Calculated properties

[LDA] Al₂NP (space group P4̄m2, No. 115), -2.4% axial strain in the [100] direction: volume per atom = 14 A^3/atom
[HSE] K₂PdPt₂Te₄ (space group Fmmm, No. 69): volume per atom = 32 A^3/atom